Simulation summary

| Compound | Space group | Case | Method | Calculated smallest direct gap [eV] |
|---|---|---|---|---|
| B8N7As | Fmm2 | - | PBE0@PBE | 3.650 |
| cesium lithium indium chloride Cs2LiInCl6 | P4/mmm | ε_biax = +1.6% in the (001) plane, all other strains zero | HSE06@PBE | 2.591 |